Task: estimate the r²SCAN result for a sheet of HfS2.
Answer: VBM depth below vacuum 6.75 eV

Q: What does PBEsol give for a free-standing 2D crystal of Zn2PBr (+1.5% uniaxial strain along a shortest lattice vector, other dimensions held) (remark: doubtful)?
A: The VBM depth below vacuum is 4.30 eV.

Task: estimate the r²SCAN result for a free-standing 2D crystal of ordered W0.5Mo0.5SSe (+1.6% uniaxial strain along a shortest lattice vector).
Answer: VBM depth below vacuum 5.72 eV

Q: What does PBEsol give for a free-standing 2D crystal of ordered W0.5Mo0.5S2?
A: The VBM depth below vacuum is 5.82 eV.

Q: What does PW91 give for a free-standing 2D crystal of PtSnS2Se2 (+0.8% biaxial strain in its plane)?
A: The VBM depth below vacuum is 5.60 eV.

Q: What does SCAN give for a free-standing 2D crystal of BiSbS3?
A: The VBM depth below vacuum is 6.02 eV.

Task: estimate the HSE06@PBE result for a free-standing 2D crystal of MoW2S4Se2 (remark: doubtful).
Answer: VBM depth below vacuum 6.00 eV

Task: estimate the r²SCAN result for a free-standing 2D crystal of platinum selenide (PtSe2) (on the lattice of PtS2).
Answer: VBM depth below vacuum 5.50 eV

Task: estimate the r2SCAN+SOC result for a free-standing 2D crystal of aluminum selenide (AlSe).
Answer: VBM depth below vacuum 6.02 eV

Q: What does r2SCAN+rVV10 give for a sheet of In4Te2SeS (+1.5% uniaxial strain along a shortest lattice vector, other dimensions held) (remark: doubtful)?
A: The VBM depth below vacuum is 5.64 eV.

Q: What does BLYP give for a free-standing 2D crystal of GeS (+1% biaxial strain in its plane)?
A: The VBM depth below vacuum is 4.94 eV.

Q: What does r²SCAN give for a free-standing 2D crystal of zirconium tin sulfide (ZrSn3S8) (+0.75% uniaxial strain in its plane, at right angles to a shortest lattice vector)?
A: The VBM depth below vacuum is 6.95 eV.

Q: What does LAK give for a free-standing 2D crystal of ordered Mo0.25W0.75Se2 (on the lattice of MoW3S8)?
A: The VBM depth below vacuum is 5.18 eV.

Q: What does PBE0@PBE give for a free-standing 2D crystal of tungsten telluride (WTe2)?
A: The VBM depth below vacuum is 5.17 eV.

Task: estimate the optB88-vdW result for a free-standing 2D crystal of lead iodide (PbI2).
Answer: VBM depth below vacuum 6.68 eV

Task: estimate the HSE06@PBE result for a free-standing 2D crystal of ordered MoS1.5Se0.5 (remark: doubtful).
Answer: VBM depth below vacuum 5.66 eV